GaSb, S$_{\mathrm{Sb}}$ center, in the q = +1 charge state by GGA-PBEsol => distance from S to Ga (the 4 nearest Ga) 2.54 Å